Calculated properties

Within r2SCAN, the (001) facet of Ti5N4 (space group I4/mmm) (remark: on (001), nearest to N and Ti) is found to have a barrier to splitting gaseous H2 in r2SCAN of 0.85 eV, a barrier to splitting adsorbed H2 in r2SCAN of 0.96 eV, a transition-state energy for splitting H2 in r2SCAN of 0.85 eV and an energy of H2's fragments side by side in r2SCAN of 0.83 eV.